Simulation summary

Calculations on the MoB (110)–Pt (111) interface with r2SCAN+rVV10 (remark: this method failed its lab check) yield a work of separation W_sep of 4.28 J/m² and a work of adhesion (capped at twice the metal surface energy) of 4.20 J/m².

Calculations on Ti3Sb on Si(001) with DFT (r2SCAN) yield an interfacial energy per unit area (γ_int) of 0.17 J/m².

Calculations on I41/a BaMoO4(001) on P-42m AgIn5Se8(001) with r2SCAN+rVV10 with HSE06 band edges yield a VBO (BaMoO4 relative to AgIn5Se8) of -2.05 eV and a CBO (BaMoO4 relative to AgIn5Se8) of 2.29 eV.

Calculations on the N-terminated Ta2N (0001)–Ag (111) interface with r2SCAN+rVV10 yield a work of separation W_sep of 1.33 J/m², a work of adhesion (capped at twice the metal surface energy) of 1.33 J/m², a contact angle of 86 ° and a separation between the metal and substrate slabs of 1.99 Å.

Calculations on the a-La0.7Ga0.3O1.5/GaN insulator-semiconductor interface with DFT (r2SCAN) (remark: a learned potential made the glass) yield a mass density of the insulator of 5.766 g/cm^3 and an ion-clamped dielectric constant of the insulator of 3.942.

With r2SCAN+rVV10, we obtain for a perovskite YScO3 (001)/CdSb-type ZnAs (010) stack a work of separation W_sep of 0.93 J/m², a minimum distance across the interface d_min of 2.01 Å and an interface dipole barrier of -1.24 eV.

With r2SCAN+rVV10, we obtain for I41/amd YSi2(101) on I-42d AgInTe2(110) (remark: this method failed a lab check: work of separation) a work of separation W_sep of 1.37 J/m².

With hybrid DFT (HSE06), we obtain for the tetragonal CuInS2 (110)/cubic GaAs (110) heterojunction (remark: this method missed its lab check) a CBO (CuInS2 relative to GaAs) of -0.62 eV.

With r2SCAN+rVV10, we obtain for a tetragonal TiAl3 (112)/c-BN (110) stack a minimum distance across the interface d_min of 1.95 Å and an interface dipole barrier of -0.77 eV.

Calculations on crystalline Nb3Mg/a-HfO2, interfacial oxygen 7 nm⁻² with DFT (r2SCAN) (remark: a learned potential made the glass) yield a vacuum WF of the gate electrode with the dielectric removed of 3.666 eV and a W_sep (unrelaxed) of 2.437 J/m².

Calculations on a tetragonal Zr3GeO8 (101)/hexagonal BeO (11-20) stack with r2SCAN+rVV10 yield a work of separation W_sep of 1.34 J/m², a minimum distance across the interface d_min of 1.59 Å and an interface dipole barrier of -1.08 eV.

With hybrid DFT (HSE06), we obtain for W_Ti at the C54-TiSi2(111)/Si(001) interface (1.12·10¹⁴ at./cm²) (remark: an idealized interface; the same calculation in r2SCAN failed its lab check) a Schottky barrier height for electrons of 0.46 eV and a φ_B,p of 0.69 eV.